* largely disordered CaSr on amorphous ZrO2: DFT (r2SCAN) (remark: a learned potential made the glass; this method failed its lab check) effective work function 3.400 eV
* tetragonal CuAl2(110)/trigonal CaCd2Sb2(0001) interface: r²SCAN+rVV10 shortest distance across 2.76 Å, interface dipole 0.33 eV
* TiNiGa/GaAs(110) Schottky junction: DFT (r2SCAN) interface energy 0.84 J/m²
* stannite-type Cu2CdSnTe4(001)/B1 MgO(100) interface: r²SCAN+rVV10 work of separation 0.40 J/m², shortest distance across 2.03 Å, interface dipole 0.63 eV
* orthorhombic ZrPtGe(100)/cubic PbTiO3(100) interface: r²SCAN+rVV10 shortest distance across 2.16 Å, interface dipole -0.21 eV
* interface between In(101) and graphite-structured C(0001): r²SCAN+rVV10 (remark: this method failed its lab check) work of separation 0.36 J/m², work of adhesion (at most twice the metal's surface energy) 0.36 J/m², contact angle 107 degrees [measured: In on C (graphite): work of adhesion = 0.105 J/m² (liquid metal, contact angle)]
* orthorhombic MoP2(021)/rhombohedral Sb2TeSe2(0001) interface: r²SCAN+rVV10 (remark: this method failed a lab check: work of separation) work of separation 0.91 J/m²
* a-Al2O3 covered by crystalline Mo3HfC4: r²SCAN with HSE06 band edges (remark: a learned potential made the glass; doubtful) hole barrier 4.172 eV
* MgEr/BAs(001) Schottky junction: r²SCAN with HSE06 band edges (remark: this method failed its lab check; 4f levels left out) electron barrier 1.17 eV, hole barrier 0.59 eV
* P42/mnm GeO2(110) on F-43m ScPdSb(110): r²SCAN+rVV10 with HSE06 band edges valence offset (film less substrate) -3.48 eV, conduction offset (film less substrate) -0.13 eV
* LaPd3/Si(110) Schottky junction: DFT (r2SCAN) interface energy -0.47 J/m²
* monolayer Sb2Te3/Ag(111): r²SCAN+rVV10 unrelaxed work of separation 0.833 J/m², spacing 2.638 Å, work function of the contact 4.601 eV, change of vacuum level on adding the sheet -0.355 eV
* monolayer phosphorene/CoSi2(111): r²SCAN+rVV10 (remark: the sheet didn't stay whole) unrelaxed work of separation 1.494 J/m², spacing 2.194 Å, work function of the contact 5.301 eV, change of vacuum level on adding the sheet -0.535 eV
* chalcopyrite MgGeAs2(100)/orthorhombic AlInN2(100) [wurtzite (11-20)] heterojunction: r²SCAN+rVV10 with HSE06 band edges valence offset (film less substrate) 1.95 eV, conduction offset (film less substrate) 0.95 eV
* Ta2B on Si(111): DFT (r2SCAN) interface energy 0.97 J/m²
* anti-ThCr2Si2-type La2BiO2(103)/body-centered cubic Mo(110) interface: r²SCAN+rVV10 work of separation 2.00 J/m², shortest distance across 2.06 Å, contact potential -1.10 eV